Calculated properties

## CuGaO2 (R3m), -1.5% (0001) biaxial strain
DFT (PBEsol) results
unit-cell edge length a: 3.198 Å
cell length c: 15.91 Å
calculated density: 5.843 g/cm^3
mean nearest-neighbour distance: 1.891 Å
minimum first-shell coordination distance d_min of Cu: 1.956 Å
longest Cu–X distance (X = first-shell neighbor): 1.956 Å
lab value: unstrained CuGaO2 (R-3m): density = 6.034 g/cm³ (X-ray)